First-principles data

## alpha-alumina [R3̄c, #167], F-C pair (F_{O}–C_{Al}), charge +3, spin 1/2, about C1 symmetry, nucleus: Al with 5 O at 1.81 to 2.00 Å, 2.0 Å from the atom with the most spin
PBEsol on HSE06 geometries results
e²qQ/h of ²⁷Al: 7.81 MHz
net unpaired spin inside the atomic Voronoi polyhedron: -0.004 electrons

## wurtzite AlN [P63mc], Na on Al's site, charge +2, spin 1, about C3v symmetry, nucleus: Al with 4 N at 1.86 to 1.92 Å, 1.92 Å from the atom with the most spin, mean of 3 alike
DFT-HSE06 results
remark: the ground state is unsure; may be spin-contaminated
e²qQ/h of ²⁷Al: 7.20 MHz
ηQ: 0.42
net unpaired spin inside the atomic Voronoi polyhedron: -0.002 electrons
net s-electron spin within the atom's projector augmented-wave sphere: -0.003 electrons
l = 1 component of the spin population in the atom's PAW sphere: -0.005 electrons
d contribution to the site's PAW-sphere spin magnetisation: 0.003 electrons